compound  case  method  remark  segregation energy at the most favourable site relative to the corresponding bulk NiSi site, negative if bound [eV]
twinned bicrystal of MnP-type NiSi with carbon in the interstices of its (111) twin boundary  with 0.88 solute atoms per square nanometre  RPBE  not checked against measurements  -1.47